formula, symmetry, system, functional, result
TaMoSi₃C₅, "R3m, No. 160", -, r2SCAN, DOS near EF (about ±0.2 eV) 0.348 states/eV per atom
YTiGe, P4/nmm, -, MS0, DOS near EF (about ±0.2 eV) 0.933 states/eV per atom
MgNi₃Ag₂, "P-3m1, No. 164", with the lattice vectors of MgPd₃Ag₂, HSE06, DOS near EF (about ±0.2 eV) 0.271 states/eV per atom
CaAlSi, "Cmcm, No. 63", -, HISS, DOS near EF (about ±0.2 eV) 0.302 states/eV per atom
h-TiAl₂, -, shear strain of +2.25% between the [100] and [001] directions, PBEsol, DOS near EF (about ±0.2 eV) 0.443 states/eV per atom; strain energy 2.493 meV/atom; τ_shear 2.291 GPa
IrB₃, "P-6m2, No. 187", -, r2SCAN, "DOS near EF (about ±0.2 eV) 0.366 states/eV per atom; average Fermi velocity 6.232 10⁵ m/s; Drude plasma energy ħω_p averaged over directions 7.146 eV; Drude ħω_p (ab-plane component) 5.260 eV; Drude plasma energy ħω_p along the c axis 9.892 eV; bulk resistivity × MFP, directional mean 6.903 10⁻¹⁶ Ω m²"
CuZn₅, "R32, No. 155", -, optB88-vdW, DOS near EF (about ±0.2 eV) 0.166 states/eV per atom
IrRhZnSi, F-43m, -, HSE06, DOS near EF (about ±0.2 eV) 0.291 states/eV per atom; average Fermi velocity 5.359 10⁵ m/s; VRH shear modulus G 63.44 GPa; VRH-averaged elastic modulus E 175.6 GPa; c11 323.2 GPa; c12 217.6 GPa
Co₄Pt, "Immm, No. 71", with the lattice vectors of Co₄Ni, LDA, DOS near EF (about ±0.2 eV) 1.155 states/eV per atom; spin polarisation in the vicinity of the Fermi level -42.66 %; largest local magnetic moment (spin contribution) 1.556 μB
fluorite-type AuAl₂, -, "(111) biaxial strain, ε = -1%", PBEsol, DOS near EF (about ±0.2 eV) 0.301 states/eV per atom; average Fermi velocity 10.84 10⁵ m/s; strain energy 1.992 meV/atom; mean in-plane stress (negative in compression) -1.736 GPa
Cu₂HgPbS₄, "I-42m, No. 121", -, PBEsol, DOS near EF (about ±0.2 eV) 0.295 states/eV per atom; VRH shear modulus G 20.18 GPa; VRH-averaged elastic modulus E 55.13 GPa; c11 84.55 GPa; c12 60.39 GPa; c13 60.45 GPa
ReTe₂, "P6₃/mmc, No. 194", -, r2SCAN, DOS near EF (about ±0.2 eV) 0.696 states/eV per atom
Pt₃SeS₃Te₂, "P3m1, No. 156", "+2.4% biaxial strain in (0001), no Poisson relaxation", rVV10, DOS near EF (about ±0.2 eV) 0.431 states/eV per atom; strain energy 15.71 meV/atom; mean in-plane stress (negative in compression) 4.589 GPa
TaCrSiC₃, "P3m1, No. 156", -, r2SCAN, DOS near EF (about ±0.2 eV) 0.349 states/eV per atom; spin polarisation in the vicinity of the Fermi level -36.06 %; largest local magnetic moment (spin contribution) 2.022 μB
RuAl, "P2/m, No. 10", with the lattice vectors of AgAl, HSE06, DOS near EF (about ±0.2 eV) 0.686 states/eV per atom
RhPt5, C2/m, +3.6% uniaxial strain along [100], HSE06, DOS near EF (about ±0.2 eV) 1.214 states/eV per atom; strain energy 5.113 meV/atom; stress along the uniaxial loading direction (positive for tension) 2.963 GPa